ωB97M-V/SMD//B3LYP-D4 predicts that the aqueous cleavage of the Ga-O bond of Ga(OH)2(H2O)-OSn(OH)3 (a cluster model of an oxide of In, Ga, Zn or Sn, such as IGZO or ITO) by oxalic acid (3 further explicit waters, etchant at 1 mol/L, a path on which the metal first binds the new group) (remark: this method missed its lab check; includes the metal's uptake of water; the metal may hold too few waters; forms with a further bridge, which can be much lower, were left out) has an electronic energy of the product complex relative to the separated reactants of -180.2 kJ/mol. ωB97M-V/SMD//B3LYP-D4 predicts that silicon–carbon bond scission by the HF2⁻ ion in water for SiC or SiCO modeled as the cluster SiF3-CH2SiH3 (1 M etchant, 3 more waters treated explicitly, associative channel) (remark: this method missed its lab check) has an electronic energy of the product complex relative to the separated reactants of -152.7 kJ/mol. ωB97M-V/SMD//B3LYP-D4 gives the aqueous Si-Si cleavage reaction between HF and the Si(OH)F2-SiH3 cluster model of silicon (1 M etchant, 3 more waters treated explicitly, associative channel) (remark: this method missed its lab check) an electronic energy of the product complex relative to the separated reactants of -149.7 kJ/mol. ωB97M-V/SMD//B3LYP-D4 predicts that the aqueous cleavage of the Si-O bond of Si(OSiH3)(OH)2-OSiH3 (a cluster model of SiO2) by HF with H3PO4 (3 further explicit waters, etchant at 1 mol/L, its parts already together, associative path) (remark: this method missed its lab check) has an electronic energy of the product complex relative to the separated reactants of -47.9 kJ/mol. ωB97M-V/SMD//B3LYP-D4 predicts that Si–N bond rupture upon H3PO4 attack on the silicon nitride model compound Si(NHSiH3)F2-NHSiH3 in aqueous media (1 M etchant, 3 more waters treated explicitly, associative channel) (remark: this method missed its lab check) has an electronic energy of the product complex relative to the separated reactants of -119.3 kJ/mol. ωB97M-V/SMD//B3LYP-D4 predicts that HF attack on a Si(OSiH3)(OH)2-OSiH3 cluster representing SiO2 with Si–O bond rupture in aqueous medium (1 M etchant, 6 more waters treated explicitly, associative channel) (remark: this method missed its lab check) has an electronic energy of the product complex relative to the separated reactants of -61.0 kJ/mol. ωB97M-V/SMD//B3LYP-D4 gives the aqueous cleavage of the P-O bond of PO(OH)2-OPO(OH)2 (a cluster model of phosphosilicate glass) by HF with H3O⁺ (associative mechanism, 3 additional explicit waters, preformed etchant complex at 1 mol/L) (remark: this method missed its lab check) an electronic energy of the product complex relative to the separated reactants of -110.0 kJ/mol. ωB97M-V/SMD//B3LYP-D4 predicts that the aqueous cleavage of the B-O bond of B(OH)2-OSi(OH)3 (a cluster model of borosilicate glass) by NH2OH (by its O) (1 M etchant, 3 more waters treated explicitly, associative channel) (remark: this method missed its lab check) has an electronic energy of the product complex relative to the separated reactants of -62.0 kJ/mol. ωB97M-V/SMD//B3LYP-D4 gives the aqueous cleavage of the Ti-N bond of Ti(OH)3-NHTi(OH)3 (a cluster model of the oxidised surface of a nitride of Ti) by HO2⁻ (keeping its O-O bond) (3 additional explicit water molecules, 1 M etchant, pathway in which the metal first binds the incoming group) (remark: this method missed its lab check; includes the metal's uptake of water; the metal may hold too few waters; forms with a further bridge, which can be much lower, were left out) an electronic energy of the product complex relative to the separated reactants of -200.2 kJ/mol. ωB97M-V/SMD//B3LYP-D4 gives HCl attack on a Ge(OH)3-OGe(OH)3 cluster representing GeO2 with Ge–O bond rupture in aqueous medium (associative mechanism, 3 additional explicit waters, preformed etchant complex at 1 mol/L) (remark: this method missed its lab check) an electronic energy of the product complex relative to the separated reactants of -62.0 kJ/mol. ωB97M-V/SMD//B3LYP-D4 predicts that Si–N bond rupture upon H3PO4 attack on the silicon nitride model compound SiF3-N(SiH3)2 in aqueous media (1 M etchant, 3 more waters treated explicitly, associative channel) (remark: this method missed its lab check) has an electronic energy of the product complex relative to the separated reactants of -83.5 kJ/mol. ωB97M-V/SMD//B3LYP-D4 gives the H2SO4-promoted aqueous-phase hydrolysis of the Si-O linkage in the Si(OSiH3)2F-OSiH3 cluster representing SiO2 (associative mechanism, 3 additional explicit waters, preformed etchant complex at 1 mol/L) (remark: this method missed its lab check) an electronic energy of the product complex relative to the separated reactants of -27.9 kJ/mol. ωB97M-V/SMD//B3LYP-D4 predicts that the aqueous cleavage of the Si-H bond of Si(GeH3)2(SiH3)-H (a cluster model of SiGe) by OH⁻ (3 further explicit waters, etchant at 1 mol/L, associative path) (remark: this method missed its lab check) has an electronic energy of the product complex relative to the separated reactants of -87.1 kJ/mol. ωB97M-V/SMD//B3LYP-D4 predicts that the aqueous cleavage of the Ga-O bond of [Ga(OH)3-OSi(OH)3]⁻ (a cluster model of a silicate of Ga) by H2O2 (keeping its O-O bond) (3 additional explicit water molecules, 1 M etchant, pathway in which the metal first binds the incoming group) (remark: this method missed its lab check; includes the metal's uptake of water; the metal may hold too few waters; forms with a further bridge, which can be much lower, were left out) has an electronic energy of the product complex relative to the separated reactants of -44.8 kJ/mol. ωB97M-V/SMD//B3LYP-D4 gives the aqueous cleavage of the Ge-Ge bond of Ge(OH)3-GeH3 (a cluster model of germanium) by HF (3 further explicit waters, etchant at 1 mol/L, associative path) (remark: this method missed its lab check) an electronic energy of the product complex relative to the separated reactants of -34.0 kJ/mol. ωB97M-V/SMD//B3LYP-D4 gives aqueous Si-O scission with the HF/H3O⁺ pair as the etchant (Si(OH)F2-OSi(OH)3 cluster for SiO2) (associative mechanism, 3 additional explicit waters, preformed etchant complex at 1 mol/L) (remark: this method missed its lab check) an electronic energy of the product complex relative to the separated reactants of -58.5 kJ/mol.